DFT results

Task: estimate the PBEsol ΔSCF on r²SCAN+rVV10 geometries result for an N atom (in C2CoNO3; bonded to O and Co, and to Ru of the surface) of reacted Co(CO)3(NO) (split into C2CoNO3 (on Al and Ru) and CO (on Ru)) on clean RuAl(110) (surface coverage 1.00 nm⁻²) (remark: not checked against measurements; other products may be lower).
Answer: ΔBE(N 1s) vs. N bonded to O and Co in Co(CO)3(NO)(g), bare-surface work function added -3.61 eV

Q: What does r²SCAN ΔSCF on r²SCAN+rVV10 geometries give for an N atom (bonded to O and N, and to Si of the surface) of intact adsorbed N2O on bare (100)-oriented silicon surface with asymmetric dimers in a primitive (2×2) pattern (surface coverage 0.85 nm⁻²) (remark: not checked against measurements; at best metastable, as a reacted form is lower; less sure, as electrons probably drifted into a level that the hole pulls down)?
A: The core-level N 1s binding-energy shift (relative to N bonded to N and O in gaseous N2O) is -5.75 eV and the final-state (screening) part of the N 1s shift (relative to N bonded to N and O in gaseous N2O) is -4.33 eV.